Q: What does r2SCAN+SOC give for conduction electrons in Cu2CdSiSe2S2 (No. 42)?
A: The Seebeck coefficient at 600 K and a carrier concentration of 1e+18 cm⁻³ is -368 μV K⁻¹, the Seebeck coefficient at 600 K and a carrier concentration of 1e+19 cm⁻³ is -183 μV K⁻¹ and the Seebeck coefficient at 600 K and a carrier concentration of 1e+20 cm⁻³ is -66 μV K⁻¹.

Q: What does HSE06+SOC give for conduction electrons in SrAgSeF (No. 129)?
A: The Seebeck coefficient at 600 K and a carrier concentration of 1e+18 cm⁻³ is -430 μV K⁻¹, the Seebeck coefficient at 600 K and a carrier concentration of 1e+19 cm⁻³ is -238 μV K⁻¹ and the Seebeck coefficient at 600 K and a carrier concentration of 1e+20 cm⁻³ is -86 μV K⁻¹.

Task: estimate the r2SCAN+SOC result for conduction electrons in BeZnSn2As4 (No. 121) (remark: The undoped crystal's own electrons and holes change the coefficient by 10 μV/K or more up to 10¹⁸ per cm³ at 600 K and up to 10¹⁹ at 900 K, and the second set's often at heavier doping and lower temperature too. Those values hang on the gap, and on giving electrons and holes the same relaxation time. r2SCAN usually makes a gap too narrow. HSE06 gives these bands a gap of 0.73 eV).
Answer: Seebeck coefficient at 600 K and a carrier concentration of 1e+18 cm⁻³ -368 μV K⁻¹, Seebeck coefficient at 600 K and a carrier concentration of 1e+19 cm⁻³ -219 μV K⁻¹ and Seebeck coefficient at 600 K and a carrier concentration of 1e+20 cm⁻³ -92 μV K⁻¹

Task: estimate the HSE06+SOC result for p-type carriers in HfGe2F8 (No. 12).
Answer: Seebeck coefficient at 600 K and a carrier concentration of 1e+18 cm⁻³ 784 μV K⁻¹, Seebeck coefficient at 600 K and a carrier concentration of 1e+19 cm⁻³ 586 μV K⁻¹, Seebeck coefficient at 600 K and a carrier concentration of 1e+20 cm⁻³ 387 μV K⁻¹ and Seebeck coefficient at 600 K and a carrier concentration of 1e+21 cm⁻³ 191 μV K⁻¹

Q: What does r2SCAN+SOC give for conduction electrons in Ga8BiAs7 (No. 216) (remark: The undoped crystal's own electrons and holes change the coefficient by 10 μV/K or more up to 10¹⁸ per cm³ at 300 K, up to 10¹⁸ at 600 K and up to 10¹⁹ at 900 K, and the second set's often at heavier doping and lower temperature too. Those values hang on the gap, and on giving electrons and holes the same relaxation time. r2SCAN can close a real gap)?
A: The Seebeck coefficient at 600 K and a carrier concentration of 1e+18 cm⁻³ is -76 μV K⁻¹ and the Seebeck coefficient at 600 K and a carrier concentration of 1e+19 cm⁻³ is -87 μV K⁻¹.

Q: What does r2SCAN+SOC give for conduction electrons in RbKS (No. 62)?
A: The Seebeck coefficient at 600 K and a carrier concentration of 1e+18 cm⁻³ is -439 μV K⁻¹, the Seebeck coefficient at 600 K and a carrier concentration of 1e+19 cm⁻³ is -246 μV K⁻¹ and the Seebeck coefficient at 600 K and a carrier concentration of 1e+20 cm⁻³ is -88 μV K⁻¹.

Q: What does HSE06+SOC give for p-type carriers in BaCaZnP2 (No. 36)?
A: The Seebeck coefficient at 600 K and a carrier concentration of 1e+18 cm⁻³ is 599 μV K⁻¹, the Seebeck coefficient at 600 K and a carrier concentration of 1e+19 cm⁻³ is 402 μV K⁻¹, the Seebeck coefficient at 600 K and a carrier concentration of 1e+20 cm⁻³ is 216 μV K⁻¹ and the Seebeck coefficient at 600 K and a carrier concentration of 1e+21 cm⁻³ is 71 μV K⁻¹.

Q: What does r2SCAN+SOC give for conduction electrons in HfZnPN (No. 166) (remark: The undoped crystal's own electrons and holes change the coefficient by 10 μV/K or more up to 10¹⁹ per cm³ at 600 K and up to 10²⁰ at 900 K, and the second set's often at heavier doping and lower temperature too. Those values, of which some even have their sign reversed, hang on the gap, and on giving electrons and holes the same relaxation time. r2SCAN usually makes a gap too narrow. HSE06 gives these bands a gap of 0.78 eV)?
A: The Seebeck coefficient at 600 K and a carrier concentration of 1e+18 cm⁻³ is 18 μV K⁻¹, the Seebeck coefficient at 600 K and a carrier concentration of 1e+19 cm⁻³ is -342 μV K⁻¹, the Seebeck coefficient at 600 K and a carrier concentration of 1e+20 cm⁻³ is -255 μV K⁻¹ and the Seebeck coefficient at 600 K and a carrier concentration of 1e+21 cm⁻³ is -75 μV K⁻¹.

Q: What does HSE06+SOC give for p-type carriers in SiSeS (No. 12)?
A: The Seebeck coefficient at 600 K and a carrier concentration of 1e+18 cm⁻³ is 696 μV K⁻¹, the Seebeck coefficient at 600 K and a carrier concentration of 1e+19 cm⁻³ is 498 μV K⁻¹, the Seebeck coefficient at 600 K and a carrier concentration of 1e+20 cm⁻³ is 301 μV K⁻¹ and the Seebeck coefficient at 600 K and a carrier concentration of 1e+21 cm⁻³ is 117 μV K⁻¹.

Task: estimate the r2SCAN+SOC result for holes in RbSr(CO3)F (P-6m2).
Answer: Seebeck coefficient at 600 K and a carrier concentration of 1e+18 cm⁻³ 723 μV K⁻¹, Seebeck coefficient at 600 K and a carrier concentration of 1e+19 cm⁻³ 524 μV K⁻¹, Seebeck coefficient at 600 K and a carrier concentration of 1e+20 cm⁻³ 326 μV K⁻¹ and Seebeck coefficient at 600 K and a carrier concentration of 1e+21 cm⁻³ 131 μV K⁻¹

Q: What does r2SCAN+SOC give for holes in Ca6HfO8 (Fm-3m)?
A: The Seebeck coefficient at 600 K and a carrier concentration of 1e+18 cm⁻³ is 831 μV K⁻¹, the Seebeck coefficient at 600 K and a carrier concentration of 1e+19 cm⁻³ is 633 μV K⁻¹, the Seebeck coefficient at 600 K and a carrier concentration of 1e+20 cm⁻³ is 435 μV K⁻¹ and the Seebeck coefficient at 600 K and a carrier concentration of 1e+21 cm⁻³ is 239 μV K⁻¹.

Q: What does r2SCAN+SOC give for conduction electrons in KTaB2O6 (No. 31)?
A: The Seebeck coefficient at 600 K and a carrier concentration of 1e+18 cm⁻³ is -654 μV K⁻¹, the Seebeck coefficient at 600 K and a carrier concentration of 1e+19 cm⁻³ is -456 μV K⁻¹, the Seebeck coefficient at 600 K and a carrier concentration of 1e+20 cm⁻³ is -264 μV K⁻¹ and the Seebeck coefficient at 600 K and a carrier concentration of 1e+21 cm⁻³ is -105 μV K⁻¹.

Q: What does r2SCAN+SOC give for p-type carriers in talc-1A (Mg3Si4O10(OH)2) (remark: The holes are so heavy that they may hop rather than move in bands, which the calculation assumes)?
A: The Seebeck coefficient at 600 K and a carrier concentration of 1e+18 cm⁻³ is 839 μV K⁻¹, the Seebeck coefficient at 600 K and a carrier concentration of 1e+19 cm⁻³ is 640 μV K⁻¹, the Seebeck coefficient at 600 K and a carrier concentration of 1e+20 cm⁻³ is 442 μV K⁻¹ and the Seebeck coefficient at 600 K and a carrier concentration of 1e+21 cm⁻³ is 246 μV K⁻¹.

Task: estimate the r2SCAN+SOC result for conduction electrons in Ba4Se3S (No. 166).
Answer: Seebeck coefficient at 600 K and a carrier concentration of 1e+18 cm⁻³ -588 μV K⁻¹, Seebeck coefficient at 600 K and a carrier concentration of 1e+19 cm⁻³ -391 μV K⁻¹, Seebeck coefficient at 600 K and a carrier concentration of 1e+20 cm⁻³ -201 μV K⁻¹ and Seebeck coefficient at 600 K and a carrier concentration of 1e+21 cm⁻³ -53 μV K⁻¹

Q: What does HSE06+SOC give for conduction electrons in rhombohedral Ba2BiSbO6?
A: The Seebeck coefficient at 600 K and a carrier concentration of 1e+18 cm⁻³ is -578 μV K⁻¹, the Seebeck coefficient at 600 K and a carrier concentration of 1e+19 cm⁻³ is -382 μV K⁻¹, the Seebeck coefficient at 600 K and a carrier concentration of 1e+20 cm⁻³ is -200 μV K⁻¹ and the Seebeck coefficient at 600 K and a carrier concentration of 1e+21 cm⁻³ is -76 μV K⁻¹.

Task: estimate the r2SCAN+SOC result for electrons in LaAsS (Pnma) (remark: The undoped crystal's own electrons and holes change the coefficient by 10 μV/K or more up to 10¹⁸ per cm³ at 300 K, up to 10¹⁹ at 600 K and up to 10²⁰ at 900 K, and the second set's often at heavier doping and lower temperature too. Those values hang on the gap, and on giving electrons and holes the same relaxation time. r2SCAN usually makes a gap too narrow. HSE06 gives these bands a gap of 0.11 eV).
Answer: Seebeck coefficient at 600 K and a carrier concentration of 1e+18 cm⁻³ -49 μV K⁻¹, Seebeck coefficient at 600 K and a carrier concentration of 1e+19 cm⁻³ -116 μV K⁻¹ and Seebeck coefficient at 600 K and a carrier concentration of 1e+20 cm⁻³ -85 μV K⁻¹